Calculated properties

With a mean-field microkinetic model on rev-vdW-DF2 (worse than guessing on published processes), we obtain for thermal-mode ALD of Mo$_{5}$Si$_{3}$, step 1 MoF$_{6}$, step 2 Si$_{2}$H$_{6}$, on the Si-terminated Mo$_{5}$Si$_{3}$(110) growth surface (doses: 10 Pa for 2 s then 100 Pa for 10 s, with 5 s purges) (remark: this model missed its lab check; some by-products' volatility is assumed; saturation is unsure, as dense layers rebuild the surface; self-limited growth, off the film's composition) a net areal density of Mo atoms added per cycle at 200 °C of 0.23 atoms/nm² and a net areal density of Si atoms added per cycle at 200 °C of 0.47 atoms/nm².